DFT results

With r²SCAN, we obtain for Ta2RuNi (P4/mmm) a lowest optical-branch frequency at the BZ center (negative for an imaginary mode) of 95.66 cm^-1.

With r²SCAN, we obtain for ordered CsYS$_{1.5}$Te$_{0.5}$ (P3m1, trigonal) (ε$_{biax}$ = -1.5% in the (0001) plane) a lowest optical-branch frequency at the BZ center (negative for an imaginary mode) of 38.93 cm^-1, a ⟨ε$_∞$⟩ of 5.169 and a n$_∞$ (orientational average) of 2.273.

With r²SCAN, we obtain for MoPt$_3$Zn$_2$ (P4/mmm, tetragonal) a lowest optical-branch frequency at the BZ center (negative for an imaginary mode) of 53.25 cm^-1.

With HSE06, we obtain for Hf$_2$Ge (I4/mcm, tetragonal) (shear strain of +3% between the [001] and [110] directions) a lowest optical-branch frequency at the BZ center (negative for an imaginary mode) of 79.45 cm^-1.

Calculations on SiS$_2$ (P3$_2$21, trigonal) with LDA yield a lowest optical-branch frequency at the BZ center (negative for an imaginary mode) of 60.88 cm^-1, a ⟨ε$_∞$⟩ of 6.584, a n$_∞$ (orientational average) of 2.566 and a birefringence (n$_e$ − n$_o$) of 0.181.

With MACE-MPA-0 (machine-learned potential), we obtain for Hf4ZnC2P (P-6m2) a lowest optical-branch frequency at the BZ center (negative for an imaginary mode) of 56.61 cm^-1.

Calculations on Ca$_3$BAsO$_3$ (P6$_3$/mmc, hexagonal) with PBEsol yield a lowest optical-branch frequency at the BZ center (negative for an imaginary mode) of 79.55 cm^-1, a ⟨ε$_∞$⟩ of 5.303, a n$_∞$ (orientational average) of 2.303 and a birefringence (n$_e$ − n$_o$) of -0.141.

With r²SCAN, we obtain for ordered Mg$_{0.5}$Zn$_{0.5}$Hf$_{0.5}$Ti$_{0.5}$N$_2$ (P2/m, monoclinic) (ε$_{biax}$ = +2.4% in the (001) plane) a lowest optical-branch frequency at the BZ center (negative for an imaginary mode) of -242.5 cm^-1.

With PET-OMat-S (machine-learned potential), we obtain for Sn2GeSi5 (P3m1) (+0.8% biaxial strain in the (0001) plane) a lowest optical-branch frequency at the BZ center (negative for an imaginary mode) of 45.21 cm^-1.

With PBEsol, we obtain for ordered In$_{0.6}$Al$_{0.4}$As$_{0.2}$Sb$_{0.8}$ (R3m, rhombohedral) (at the lattice parameters of In$_3$Ga$_2$AsSb$_4$) a lowest optical-branch frequency at the BZ center (negative for an imaginary mode) of 27.19 cm^-1.

Calculations on CaY$_2$SnC (P4/mmm, tetragonal) with PBEsol yield a lowest optical-branch frequency at the BZ center (negative for an imaginary mode) of 98.16 cm^-1.

With HSE06+D3, we obtain for CNH$_6$F (R3m, rhombohedral) a lowest optical-branch frequency at the BZ center (negative for an imaginary mode) of 125.6 cm^-1.

Calculations on beta-TeO$_3$ with r²SCAN yield a lowest optical-branch frequency at the BZ center (negative for an imaginary mode) of 228.8 cm^-1, a mean κ$_{lat}$ (T = 300 K) of 60.39 W m⁻¹ K⁻¹, a basal-plane (⊥ c) lattice thermal conductivity at T = 300 K of 51.39 W m⁻¹ K⁻¹, a c-axis lattice thermal conductivity at 300 K of 78.40 W m⁻¹ K⁻¹ and a direction-averaged lattice contribution to the thermal conductivity at 300 K with every element isotopically pure of 62.73 W m⁻¹ K⁻¹.

With rVV10, we obtain for CuAlTe2 (Pm) (at 0.5 GPa) a lowest optical-branch frequency at the BZ center (negative for an imaginary mode) of 28.86 cm^-1.

Calculations on CoMoN$_2$ (P6$_3$/mmc, hexagonal) (at the lattice parameters of CdMoN$_2$) with PBEsol yield a lowest optical-branch frequency at the BZ center (negative for an imaginary mode) of -139.8 cm^-1.

Calculations on CaYIr$_4$ (F$\bar{4}$3m, cubic) (ε$_{biax}$ = +2% in the (001) plane) with PBEsol yield a lowest optical-branch frequency at the BZ center (negative for an imaginary mode) of 62.51 cm^-1.